bare cubic TaN(100), distorted, O atom (bonded to Mo, and to Ta of the surface) of intact adsorbed MoOCl4, coverage 0.65 per nm² | r2SCAN on r2SCAN+rVV10 geometries (remark: the thin slab distorts; the surface is metastable, as it has a lower form; partly dissociated, with a bond stretched by over 18%; at best metastable, as a reacted form is lower) | atoms-in-molecules (AIM) charge on O in the ground state -0.98 e | q_Bader(O) with the core hole (hole charge included) -0.68 e | adsorbate Bader electron gain in the core-hole state (overstates charge transfer) 0.82
CoSi₂ (Fm3̄m), Oᵢ, lowest-energy site, O coordinated by 2 Si, host Co atoms relaxed off their lattice sites | DFT (r2SCAN) | net Bader charge of oxygen -1.64 e | Bader atomic volume of oxygen 12.4 Å³
one additional O atom incorporated in an amorphous WSi₂ matrix, in one cell, at the most stable site, with nearby atoms Si 1.68, Si 1.71, W 2.29 Å away | DFT (r2SCAN) (remark: a learned potential made the glass) | Bader effective charge of O -1.62 e | estimated partial volume per O atom 12.8 Å³ | displacement of the most displaced host atom (Si) 1.41 Å
F-terminated amorphous Al₂O₃ (7.2 F nm⁻²), O atom (bonded to C and Al, and to Al of the surface) of intact adsorbed AlMe2(OiPr), θ = 0.90 nm⁻² | r2SCAN on r2SCAN+rVV10 geometries (remark: one small patch, and a learned potential made the glass; the surface is metastable, as it has a lower form; a bond of the surface opens) | atoms-in-molecules (AIM) charge on O in the ground state -1.43 e | q_Bader(O) with the core hole (hole charge included) -0.83 e | adsorbate Bader electron gain in the core-hole state (overstates charge transfer) 0.11